| crystal | symmetry | system | functional | result |
|---|---|---|---|---|
| Cu1 Ni1 Rh1 Zn1 | F-43m | - | vdW-DF-cx | density of states within about 0.2 eV of the Fermi level 1.352 states/eV per atom; mean Fermi velocity 2.137 10⁵ m/s |
| Ni9 Sn2 W1 | P4/mmm | substitutional Zn impurity at the Sn site (Zn_Sn), 1 in 8 | DFT (r2SCAN) | density of states within about 0.4 eV of the Fermi level 0.713 states/eV per atom |
| Au5Ag2Zn5 | C2/m | Cd substituting for Au (next to 4 Ag, 2 Au and 6 Zn), 1 in 15 | DFT (PBEsol) | density of states within about 0.4 eV of the Fermi level 0.271 states/eV per atom |
| B1 Mo4 Si1 | P4/mcc | (101) face, 9.2 Å film | r²SCAN+SOC | density of states within about 0.2 eV of the Fermi level 0.542 states/eV per atom |